[r2SCAN+D4] tetragonal thorium nitride chloride (001) (space group P4/nmm): surface energy = 0.36 J/m^2
[GW (G0W0 from r2SCAN)] K2BaSrAs2 (space group P-6m2), start: r²SCAN: calculated electronic band gap = 1.51 eV